Computed values

According to r²SCAN, ZnGa₄Al [C2/c] has an optical absorption per unit volume of a small spherical particle in water between 400 and 700 nm of 3.5 μm²/μm³ and an optical absorption per unit volume of a small spherical particle in water between 700 and 1350 nm of 1.1 μm²/μm³. At the r²SCAN level, NaPdHg [Imma] shows an optical absorption per unit volume of a small spherical particle in water between 400 and 700 nm of 27 μm²/μm³ and an optical absorption per unit volume of a small spherical particle in water between 700 and 1350 nm of 5.8 μm²/μm³. According to r²SCAN, Mg₂Pt₅ZnSi₂ [P4/mbm] has an optical absorption per unit volume of a small spherical particle in water between 400 and 700 nm of 16 μm²/μm³ and an optical absorption per unit volume of a small spherical particle in water between 700 and 1350 nm of 5.1 μm²/μm³. At the r²SCAN level, SrPt2SnSi [P4/nmm] shows an optical absorption per unit volume of a small spherical particle in water between 400 and 700 nm of 28 μm²/μm³ and an optical absorption per unit volume of a small spherical particle in water between 700 and 1350 nm of 5.3 μm²/μm³.